Simulation summary

| Formula | System | Functional | Charge of the central Ge in Knizia's intrinsic atomic orbital scheme [e] | Intrinsic atomic orbital (IAO) charge of the departing germanium [e] |
|---|---|---|---|---|
| the second transition state in the aqueous cleavage of the Ge-Ge bond of GeH(GeH3)2-GeH3 (a cluster model of germanium) by water (helped by H3PO4) | 3 further explicit waters, etchant at 1 mol/L, direct path with no adduct; at this point: H transfer | ωB97M-V/SMD//B3LYP-D4 | 0.52 | -0.15 |